Computed values

reduced-density amorphous InGaZnO4 (ρ = 4.75 g cm⁻³), Ga atom (bonded to 4 O; 3.41 Å from the defect) at an O vacancy (charge +2; the missing O was bonded to 1 In, 1 Ga and 1 Zn; nearest metals In at 2.4 Å, Zn at 2.5 Å, Ga at 3.0 Å, Ga at 3.4 Å and Zn at 3.8 Å)
functional: r²SCAN
remark: not checked against measurements; a learned potential made the glass; includes a lasting rearrangement of the glass; without the cell's charged background, about 0.2 eV higher per unit of positive charge; with the core hole its sign may differ
initial-state Ga 1s binding energy relative to the average for gallium in the defect-free film: 0.42 eV
change in the atom's initial-state Ga 1s binding energy on introducing the defect: 0.32 eV